Within rev-vdW-DF2//r²SCAN+rVV10, the reaction OH(surface) + 1/2 Cl2(g) → Cl(surface) + 1/2 O2(g) + 1/2 H2(g) on OH/H₂O-terminated GaN(0001) (3:1, one ligand on every top Ga) after OH-to-Cl exchange at 1.0 sites/nm² (1.05 nm² surface cell) (remark: not checked against measurements; the polar slab has an unscreened field; the starting surface has a lower form) is found to have a mean reaction energy (from zero up to this coverage) of 0.96 eV.

Within DLPNO-CCSD(T)/CBS//B3LYP-D4 plus ωB97M-V/SMD solvation, the Si(OH)₃-OB(OH)₂ + F⁻ reaction in water (Si-O cleavage, borosilicate glass cluster model) (3 extra explicit H2O, [etchant] = 1 M, associative pathway) (remark: this method missed its lab check; the change with temperature is unreliable) is found to have a log10 of the Eyring rate per bond in s⁻¹ (80 °C, 1 mol/L of etchant) of 4.2.

An Au interstitial defect in Si (silicon) (overall spin moment 1 μB when the defect charge is 0, 0 μB when it is -1, metastable arrangement when it is -1) was studied in HISS (remark: one charge is never the lowest (negative U); such barriers missed their lab check, and real ones can be far lower), where its classical capture barrier from the configuration-coordinate curves (electron capture at charge 0) equals 0.00 eV and its Marcus capture barrier (electron capture at charge 0) equals 0.00 eV.

Within PBE0-D3(BJ)/SMD//B3LYP-D4, the aqueous cleavage of the Si-N bond of SiF2-NH in the ring SiF2NH(SiH2NH)2 (a cluster model of silicon nitride) by F⁻ (3 further explicit waters, etchant at 1 mol/L, an alternative to the lowest path found, associative path) (remark: this method missed its lab check; ωB97M-V's Si-N barriers are far below those from measured etch rates) is found to have a Gibbs energy barrier at 25 °C (largest rise from the reactants or any minimum reached first) of 76.6 kJ/mol.

Within RPBE//rev-vdW-DF2, the reaction CH3N(C)CH2CH2N(C)CH2* → CH3N(C)CH2CH2NC* + CH2* on Al/Co-terminated CoAl(110) is found to have an activation barrier from the adsorbed reactant of 0.75 eV.

An O atom (bonded to 2 In and 1 Zn; to 2 In and 2 Zn without the defect; 1.87 Å from the defect) at interstitial H (charge -1; as a hydroxyl; nearest metals Zn at 2.3 Å, Zn at 2.4 Å, Zn at 2.8 Å, Zn at 2.8 Å and In at 2.8 Å) in amorphous In-Ga-Zn oxide (In:Ga:Zn = 5:1:6) was studied in LAK on r²SCAN geometries (remark: such values missed their lab check; a learned potential made the glass; it may ionize in a larger cell; metals trap two of the electrons, and in HSE06 such forms are almost never as stable as charge +1; includes a lasting rearrangement of the glass; the sign means little, as η is near 1), where its quadrupole coupling C_Q of ¹⁷O equals -3.73 MHz.

Within PBEsol, polar orthorhombic (Pca21) ZrO₂ with Ga on 6.25% of the cation sites and compensating vacancies on 1.56% of the O sites ((111) film, in-plane biaxial strain 0%, a single quasi-random Zr₃₀Ga₂O₆₃ configuration) (remark: not checked against measurements) is found to have a lattice constant a of 5.250 Å, a lattice constant b of 5.039 Å and a lattice constant c of 5.060 Å.

Within DD-RSH-CAM, Ga-site Co in monoclinic ordered Ga₀.₁₂₅Al₀.₈₇₅N in Cm (atomically ordered alloy) (remark: less sure for a partly filled d or f shell; this method missed its lab check) is found to have a transition level above valence band (+1/0) of 0.46 eV, a transition level below conduction band (+1/0) of 5.52 eV, a transition level above valence band (0/-1) of 2.45 eV and a transition level below conduction band (0/-1) of 3.53 eV.

Within transition-state theory on r²SCAN+rVV10, the reaction C4H12NSi* + H2 → C4H13NSi + H* at a full inhibitor layer of bis(dimethylamino)dimethylsilane (bound by SiMe2(NMe2)2 + H* → SiC4H12N* + C2H7N; 2.3 per nm²) on hydroxylated (-111) surface of monoclinic ZrO₂, with 4.5 bridging OH groups per nm² (surface cell area 1.33 nm², p = 10 Pa) (remark: this method missed its lab check on layers' densities and losses; a higher saddle may lie on the way) is found to have a Arrhenius activation energy of the reaction from the adsorbed state (250 °C) of 1.83 eV, a log10 of the prefactor of the reaction from the adsorbed state in s⁻¹ (250 °C) of 11.5, a log10 of the rate constant of the reaction from the adsorbed state in s⁻¹ (250 °C) of -6.2 and a log10 of the reaction probability per collision (250 °C) of -20.3.

Within HSE06 on r²SCAN+rVV10 geometries, w-Al₀.₈₃Sc₀.₁₇N with 6.25% O on the anion sublattice and 2.08% compensating vacancies on the cation sublattice (fully relaxed, single Al₃₉Sc₈N₄₅O₃ SQS) (remark: this method missed its lab check) is found to have a calculated band gap (counting any defect levels) of 4.92 eV.

HF adsorbed on β-Si3N4(10-10) with 4.5 NH2 and 4.5 NH per nm² (coverage 0.76 per nm², intact) was studied in RPA+rSE@PBEsol//r²SCAN+rVV10 (remark: not checked against measurements), where its adsorption energy (negative if bound) equals -0.77 eV.

a pair of neutral Ar and K atoms in vacuum (lowest potential curve found, separated-atom asymptote set to zero) was studied in scalar-relativistic PBE0 (remark: not checked against measurements), where its interaction energy (1.6 Å apart) equals 14.58 eV, its interaction energy (1.8 Å apart) equals 7.556 eV, its interaction energy (2 Å apart) equals 3.811 eV, its interaction energy (2.2 Å apart) equals 1.894 eV, its interaction energy (2.4 Å apart) equals 0.944 eV and its interaction energy (2.6 Å apart) equals 0.482 eV.

Ti-site Al in rutile titanium dioxide (charge 0, spin 1/2, about C1 symmetry, nucleus: Al with 6 O at 1.87 to 1.95 Å, part of the defect, 1.95 Å from the atom with the most spin) was studied in PBEsol on HSE06 geometries, where its quadrupole coupling eQVzz/h of ²⁷Al equals -3.02 MHz and its net spin on the atom (in its Voronoi cell) equals -0.004 electrons.

the gas-phase oxidative addition RhCl(PF3)2 + H2 → RhH2Cl(PF3)2 was studied in ωB97X-D3(BJ), where its reaction entropy at 298 K and 1 bar equals -115.1 J/(mol K) and its zero-point contribution to the reaction enthalpy equals 13.3 kJ/mol.

tin cluster (n = 3) on a bare AlN(10-10) substrate (lowest-energy structure found, unreacted with the surface) was studied in rev-vdW-DF2 (remark: the same calculation in r2SCAN+rVV10 missed its lab check), where its binding energy per atom against isolated adatoms (positive if bound) equals 0.45 eV and its energy to detach one atom as an isolated adatom equals 0.89 eV.

Within RPBE//rev-vdW-DF2, Al(N(CH3)2)2I adsorbed on Al-terminated θ-CuAl2(001) (remark: the same calculation in rev-vdW-DF2 missed its lab check) is found to have an adsorption energy (negative if bound) of -1.33 eV and a formation energy (against Al(s), CH4(g), NH3(g), HI(g) and H2(g)) of 1.97 eV.